transition-state theory on optB88-vdW//r²SCAN+rVV10 (no better than guessing on published processes) predicts that the initial uptake of HfCl4 after the inhibitor butanethiol (100 Pa; a full layer wherever it stays) on natively oxidized Cu (modeled by Cu₂O(100), 5.6 μ-OH/nm²) vs amorphous SiO₂ (4.1 OH/nm²) (p_precursor = 10 Pa) (remark: r2SCAN+rVV10 missed its lab check on sticking probabilities; first steps on ideal surfaces, not a film's selectivity; one patch of a glass that a learned potential made; the limits are for a further step that takes 1 s or no time; the slab has a lower form; this approach missed its lab check on selectivity; uptake on oxidised Cu may be too low) has a lower limit of log10 of the uptake rate on oxidized Cu over that on SiO₂ at 150 °C of -50.5, a lower limit of log10 of the uptake rate on oxidized Cu over that on SiO₂ at 250 °C of -41.6, a lower limit of log10 of the uptake rate on oxidized Cu over that on SiO₂ at 350 °C of -35.5, an upper limit of the base-10 logarithm of the uptake rate on oxidised copper relative to SiO₂ at 150 °C of -48.4, an upper limit of the base-10 logarithm of the uptake rate on oxidised copper relative to SiO₂ at 250 °C of -39.9 and an upper limit of the base-10 logarithm of the uptake rate on oxidised copper relative to SiO₂ at 350 °C of -34.1.